Simulation summary

(110) SnGe2 surface (Imma, orthorhombic), 6.0 Å film, hydrogen-capped
functional: vdW-DF3-opt2
VBM depth below vacuum: 5.23 eV

GaAl2As3 (Cmc21), (010) surface, 10.4 Å film
functional: PBEsol+D3(BJ)
VBM depth below vacuum: 5.18 eV